AlIn₃P₄ [P4̄3m]; PW91 (remark: doubtful: it includes the strain energy of another functional's geometry); E_mix (ref. InP and AlP, both F4̄3m) 10.12 meV/atom
Al₃InP₄ [P4̄3m]; GFN1-xTB (tight binding); E_mix (ref. InP and AlP, both F4̄3m) -132.3 meV/atom